First-principles data

Formula	Symmetry	Case	Method	Remark	Result
tetragonal AgAu₄CaMg	I-4m2	-	rVV10	-	density of states within about 0.4 eV of the Fermi level 0.315 states/eV per atom
monoclinic As₂GaIn₄N₃	C2/m	-	DFT (PBEsol)	-	density of states within about 0.4 eV of the Fermi level 0.228 states/eV per atom
monoclinic Al₂Co₃Nb₄Ru	C2	-	r2SCAN meta-GGA	-	density of states within about 0.4 eV of the Fermi level 0.860 states/eV per atom
triclinic Al₃CaGe	P1	As substituting for Ge (As(Ge)), 11.1% As substitution	r2SCAN meta-GGA	-	density of states within about 0.4 eV of the Fermi level 0.389 states/eV per atom
tetragonal Ir₄Mg₃Zr	P4/mmm	neutral Zr-site vacancy (V(Zr)), 32 atoms/cell	HSE06 hybrid DFT	-	density of states within about 0.4 eV of the Fermi level 0.335 states/eV per atom
RhSn4	C2/m	neutral Rh vacancy, 30-atom cell	HSE06 hybrid DFT	-	density of states within about 0.4 eV of the Fermi level 0.356 states/eV per atom
SrMg4La	F-43m	-	HSEsol	-	density of states within about 0.4 eV of the Fermi level 0.655 states/eV per atom
tetragonal AlGe₂LaTi	I-4m2	neutral Ti-site vacancy (V(Ti)), 25 atoms/cell	r2SCAN meta-GGA	-	density of states within about 0.4 eV of the Fermi level 0.602 states/eV per atom
tetragonal GaGeLaRh₂	I4mm	Sn substituting for Ga (Sn(Ga)), 1 out of 5	SOGGA	-	density of states within about 0.4 eV of the Fermi level 0.512 states/eV per atom
trigonal Bi₂Pd₆SbSr₃	P-3m1	neutral Sb-on-Bi antisite defect (Sb(Bi)), 36 atoms/cell	DFT (PBEsol)	-	density of states within about 0.4 eV of the Fermi level 0.326 states/eV per atom
tetragonal Ca₅Ga₂In	I4/mcm	Zn substituting for Ga (Zn(Ga)), 25% Zn substitution	vdW-DF3-opt1	-	density of states within about 0.4 eV of the Fermi level 0.878 states/eV per atom
tetragonal AlZn₃	P4/mmm	neutral Zn-on-Al antisite defect (Zn(Al)), 32 atoms/cell	DFT (PBEsol)	-	density of states within about 0.4 eV of the Fermi level 0.294 states/eV per atom
monoclinic MoB (molybdenum monoboride)	C2/c	Au substituting for Mo (Au(Mo)), 1 out of 14	r2SCAN-L	-	density of states within about 0.4 eV of the Fermi level 0.437 states/eV per atom
cubic Ni₃Se₄V	P-43m	neutral Ni-on-vanadium antisite defect (Ni(V)), 32 atoms/cell	r2SCAN+rVV10	-	density of states within about 0.4 eV of the Fermi level 0.828 states/eV per atom
orthorhombic Ag₂MnSbSe₄	Pmn2₁	Bi substituting for Se (Bi(Se)) (site 1 of 3), 6.25% Bi substitution	MGGAC	-	density of states within about 0.4 eV of the Fermi level 0.206 states/eV per atom; spin polarisation near the Fermi level 52.33 %; net spin moment of the cell 16.8 μB; largest spin moment on one atom 4.269 μB
tetragonal Al₅MoTi₂	P4/mmm	Nb substituting for Ti (Nb(Ti)) (site 2 of 2), 1 out of 8	GAM	-	density of states within about 0.4 eV of the Fermi level 0.725 states/eV per atom
CaFeO2	P4/mmm	-	rSCAN	doubtful: the run may have ended in a false, metastable or unconverged electronic or spin state	density of states within about 0.4 eV of the Fermi level 0.611 states/eV per atom; spin polarisation near the Fermi level -99.99 %
tetragonal Au₂Pt	I4/mmm	Fe substituting for Pt (Fe(Pt)), 1 out of 9	r2SCAN meta-GGA	doubtful	density of states within about 0.4 eV of the Fermi level 0.457 states/eV per atom; net spin moment of the cell 3.799 μB
CsCl-type CoSi	Pm-3m	Ti substituting for Co, 25% Ti	DFT (PBEsol)	-	density of states within about 0.4 eV of the Fermi level 0.702 states/eV per atom; spin polarisation near the Fermi level -16.02 %; net spin moment of the cell 1.11 μB; largest spin moment on one atom 0.409 μB
triclinic Cl₈K₂O₂OsRu	P-1	-	r2SCAN+D3(BJ)	-	density of states within about 0.4 eV of the Fermi level 0.398 states/eV per atom; spin polarisation near the Fermi level -47.12 %; largest spin moment on one atom 1.428 μB; energy of mixing from KOsOCl4 and KRuOCl4 in the C2/m structure -25.80 meV/atom
Sc4CuC2Sb	P-6m2	neutral C vacancy, 32-atom cell	DFT-LDA	-	density of states within about 0.4 eV of the Fermi level 0.608 states/eV per atom
MnP-type tungsten phosphide	-	Pb substituting for W (Pb(W)), 1 out of 16	r2SCAN meta-GGA	-	density of states within about 0.4 eV of the Fermi level 0.487 states/eV per atom
MoSi2-type PdTi₂	-	Pt substituting for Pd (Pt(Pd)), 20% Pt substitution	DFT (PBEsol)	-	density of states within about 0.4 eV of the Fermi level 0.751 states/eV per atom
orthorhombic CoCuFeGe₂	Pmma	Li substituting for Cu (Li(Cu)), 12.5% Li substitution	r2SCAN meta-GGA	-	density of states within about 0.4 eV of the Fermi level 0.556 states/eV per atom
tetragonal Mn₃N₂ (manganese(II) nitride)	I4/mmm	S substituting for N (S(N)), 1 out of 10	r2SCAN meta-GGA	not the ground state	density of states within about 0.4 eV of the Fermi level 0.573 states/eV per atom; spin polarisation near the Fermi level -11.30 %; net spin moment of the cell 40.47 μB; largest spin moment on one atom 3.269 μB
monoclinic AgNiS₄	P2/c	neutral Ag-site vacancy (V(Ag)), 24 atoms/cell	DFT (PBEsol)	-	density of states within about 0.4 eV of the Fermi level 0.575 states/eV per atom
orthorhombic C₂N₂NbTi₃	Cmmm	neutral Ti-site vacancy (V(Ti)) (next to 2 C and 4 N), 32 atoms/cell	HSE06 hybrid DFT	-	density of states within about 0.4 eV of the Fermi level 0.230 states/eV per atom
rhombohedral Cr₂Hf₂N₇Ti₃	R3m	-	v2-sregTM	-	density of states within about 0.4 eV of the Fermi level 0.311 states/eV per atom; spin polarisation near the Fermi level -24.86 %; largest spin moment on one atom 2.325 μB
tetragonal Ge₃LaOs	I4mm	-	HISS	-	density of states within about 0.4 eV of the Fermi level 0.280 states/eV per atom
tetragonal Cu₂NbZr₃	P4/mmm	-	r2SCAN+SOC	-	density of states within about 0.4 eV of the Fermi level 1.120 states/eV per atom
tetragonal GaNi₂Sc₃	P4/mmm	Cu substituting for Ni (Cu(Ni)), 1 out of 8	r2SCAN+rVV10	-	density of states within about 0.4 eV of the Fermi level 0.596 states/eV per atom
rhombohedral NS₃Se₃Y₈	R-3m	-	MVS	-	density of states within about 0.4 eV of the Fermi level 0.334 states/eV per atom